Simulation summary

compound  space group  system  functional  result
Cu₂FeSiS₄  I4̄2m  T = 300 K  r2SCAN meta-GGA  median mean free path Λ of thermal energy carriers 170 nm; median v_g of heat-carrying phonons 2.8 km s⁻¹; median τ_ph (heat carriers) 43 ps
chalcopyrite BeGeAs₂  -  -  r2SCAN meta-GGA  slope of the CB edge energy vs. temperature at room temperature in a fixed cell -0.18 meV/K; fixed-lattice zero-point renormalisation of the conduction band edge -36 meV; CBM renormalization at room temperature without thermal expansion -72 meV